Compound	Space group	System	Method	Result
In2 Ni1 Sc2 Sn4	No. 65	(100) face, 8.5 Å film	GGA-PBEsol	near-Fermi-level density of states (DOS, window half-width ≈ 0.2 eV) 0.690 states/eV per atom
Co5 Cu1 Ti4	No. 123	(110) face, 8.4 Å film	GGA-PBEsol	near-Fermi-level density of states (DOS, window half-width ≈ 0.2 eV) 0.775 states/eV per atom
Mo1 Pd3	No. 166	-	GGA-PBEsol	near-Fermi-level density of states (DOS, window half-width ≈ 0.2 eV) 1.004 states/eV per atom; Fermi velocity averaged over the Fermi surface 4.009 10⁵ m/s
MnPtCuAl	-	(110) film, about 11 Å thick, with In for the outermost Al	HISS	near-Fermi-level density of states (DOS, window half-width ≈ 0.2 eV) 0.306 states/eV per atom; spin polarisation near the Fermi level -15.80 %; largest on-site spin moment 4.439 μB
Ag4 Al1 Au1	No. 65	(010) face, 12.5 Å film	r²SCAN+SOC	near-Fermi-level density of states (DOS, window half-width ≈ 0.2 eV) 0.305 states/eV per atom
Al1 Cu1 Fe1 Ti1	No. 216	(110) face, 12.4 Å film	r²SCAN	near-Fermi-level density of states (DOS, window half-width ≈ 0.2 eV) 0.782 states/eV per atom
Ag1 La2 Ni1 Zn1	No. 11	-	SG4	near-Fermi-level density of states (DOS, window half-width ≈ 0.2 eV) 0.816 states/eV per atom
Ir1 Ni1 Sc1 Y1	No. 216	-	HISS	near-Fermi-level density of states (DOS, window half-width ≈ 0.2 eV) 0.415 states/eV per atom; Fermi velocity averaged over the Fermi surface 7.603 10⁵ m/s